Simulation summary

r2SCAN+rVV10 gives the strontium bismuth copper sulfide SrBiCuS3 (No. 63) (remark: doubtful) a conduction-band effective mass of 0.42 m₀. PBE+D3 gives Al2PAs (P3m1) a calculated band gap of 1.78 eV. DFT-LDA predicts that ordered Hf0.5Zr0.25Ti0.25O2 (No. 115) (+0.8% (001) biaxial strain) has a strain-induced change in total energy of 1.450 meV atom⁻¹ and an average of the two in-plane principal stresses (tension taken as positive) of 2.373 GPa. DFT (PBEsol) gives ordered Mg2Zr0.5Ti0.5O4 (No. 12) ([001] axis strained uniaxially by +1.5%) a length of lattice vector a of 10.50 Å, a b lattice parameter of 5.989 Å, a cell length c of 6.225 Å, a D_calc of 3.820 g cm⁻³, an average distance from each atom to its closest neighbor of 1.993 Å and a shortest bond length from O to its first coordination sphere of 1.941 Å. DFT (PBEsol) gives the tantalum tungsten molybdenum arsenide TaWMo3As5 (No. 156) a volume of 16.1 Å³/atom. rigid-ion Morse (force field) gives Sr2ZrTiO6 (I4/m) (+3% biaxial strain in the (110) plane) a volume of 13.6 Å³/atom. r2SCAN meta-GGA gives W3Fe (R-3m) a net magnetic moment μ of 0.66 Bohr magnetons per atom. DFT-LDA predicts that FeCo2Ni intermetallic (No. 123) has a net magnetic moment μ of 1.47 Bohr magnetons per atom. DFT (PBE) gives the lead zirconium tin oxide Pb2ZrSnO6 (No. 25) a volume of 14.6 Å³/atom. MACE-MPA-0 (machine-learned potential) gives Ag4PdNiSn2 (Pm) (+2% biaxial strain in the (001) plane) a volume of 18.1 Å³/atom. LAK predicts that B2NP (No. 156) has a mean density of states in a window of roughly ±0.4 eV centred on EF of 0.021 states/eV per atom. PET-OMat-S (machine-learned potential) gives the lithium palladium iron oxide LiPd2FeO4 (No. 12) (+2% (010) biaxial strain) a volume of 11.6 Å³/atom.